DFT results

r2SCAN meta-GGA predicts that Co at the Fe position (CoFe) in cubic Laves phase HfFe2 (1 in 16) (remark: doubtful: it includes the strain energy of another functional's geometry) has a substitution energy of -0.1 eV.
PET-OMat-S+D3(BJ) (machine-learned potential) gives Se at the Cl position (SeCl) in rock-salt potassium chloride (1 in 16) a substitution energy of 3.5 eV.
PET-MAD-S 1.6 (machine-learned potential) predicts that S substituting for P (next to 4 Nb and 2 Ta) in TaNbP2 (Imm2) (1 in 18) has a substitution energy of 0.0 eV.
r²SCAN+D3(BJ) gives Ca at the Sc position (CaSc) in Y3ScCu4 (No. 229) (1 in 4) (remark: doubtful) a substitution energy of 0.2 eV.
DFT-LDA predicts that P at the Ge position (PGe) in ordered Ge0.125Si0.875 (No. 160) (1 in 4) (remark: doubtful: it includes the strain energy of another functional's geometry) has a substitution energy of 0.1 eV.
r2SCAN meta-GGA gives In at the Sn position (InSn) (site 2 of 2) in HfSn3O8 (No. 10) (1 in 6) (remark: doubtful: it includes the strain energy of another functional's geometry) a substitution energy of 2.6 eV.
PET-MAD-S 1.6 (machine-learned potential) predicts that Cl at the S position (ClS) (next to 3 Mo) in TiMoS4 (No. 187) (1 in 16) (remark: doubtful: it includes the strain energy of another functional's geometry) has a substitution energy of 0.3 eV.
SevenNet-0+D3(BJ) (machine-learned potential) predicts that Sn at the In position (SnIn) in ScCu2InO4 (No. 164) (under -1% of biaxial strain in the (0001) plane, 1 in 4) has a substitution energy of 0.1 eV.
r²SCAN+D3(BJ) gives Ti at the La position (TiLa) in LaGaO3 (lanthanum gallate) (No. 74) (1 in 6) (remark: doubtful: it includes the strain energy of another functional's geometry) a substitution energy of 3.7 eV.
DFT (PBE) predicts that Zr at the Y position (ZrY) (site 2 of 3) in ordered Y3Sc0.5In0.5N4 (No. 12) (1 in 12) has a substitution energy of -0.4 eV.
MACE-MPA-0 (machine-learned potential) gives In substituting for Si in zinc-blende SiGe (F-43m) (1 in 27) a substitution energy of 0.8 eV.
DFT-LDA predicts that Pb at the Hg position (PbHg) in CsCl-type LiHg (1 in 16) (remark: doubtful: it includes the strain energy of another functional's geometry) has a substitution energy of 0.3 eV.
r²SCAN+rVV10 gives Al at the Pb position (AlPb) in orthorhombic lead(II) oxide (1 in 16) (remark: doubtful: it includes the strain energy of another functional's geometry) a substitution energy of -1.7 eV.
SevenNet-l3i5 (machine-learned potential) predicts that Ga at the Pt position (GaPt) in Ir7Pt (No. 65) (1 in 4) has a substitution energy of -1.0 eV.
PET-MAD-S 1.6 (machine-learned potential) gives Sb substituting for Sn in SnGeBr2I2 (P2/m) (1 in 4) (remark: doubtful: it includes the strain energy of another functional's geometry) a substitution energy of 1.2 eV.
DFT (PBE) gives Ti at the Al position (TiAl) in ordered ScIn0.5Al0.5O3 (No. 146) (1 in 4) (remark: doubtful: it includes the strain energy of another functional's geometry) a substitution energy of 0.6 eV.
DFT (PBEsol) gives Si at the Ga position (SiGa) (site 2 of 2) in InGa2Al3P6 (No. 8) (1 in 6) (remark: doubtful) a substitution energy of 1.2 eV.
PBE+D3(BJ) predicts that Ta at the W position (TaW) (site 4 of 4) in ordered WS1.75Te0.25 (No. 156) (1 in 12) has a substitution energy of -0.8 eV.
MACE-MPA-0 (machine-learned potential) gives Zn substituting for Ni in Co3NiFe4 (Im-3m) (1 in 4) a substitution energy of 0.4 eV.
r2SCAN meta-GGA predicts that Br at the S position (BrS) (next to 1 Hg and 3 Zn) in ordered Hg0.5Zn0.5S (No. 186) (1 in 16) has a substitution energy of 0.9 eV.
PET-OMAD-S (machine-learned potential) predicts that Ta at the Ca position (TaCa) in CaN2 (calcium diazenide) (No. 139) (1 in 8) has a substitution energy of 0.6 eV.
DFT (PBE) predicts that O at the N position (ON) (site 3 of 4) in Ge2SiN4 (No. 11) (1 in 16) has a substitution energy of -0.3 eV.
MACE-MPA-0 (machine-learned potential) gives Mo at the Cr position (MoCr) in Z phase (NbCrN) (1 in 8) a substitution energy of 0.5 eV.
DFT (PBEsol) predicts that Cu at the Ru position (CuRu) in ReRuB4 (No. 187) (1 in 4) has a substitution energy of 2.3 eV.